Computed values

* cluster of 5 Co atoms on α-cristobalite SiO$_2$(101) with 4.9 surface Cl per nm²: r2SCAN+rVV10 (remark: this method missed its lab check; reactions weren't searched for, so a lower one may exist) energy of a surface-bond-breaking form relative to the ground-state intact form -4.49 eV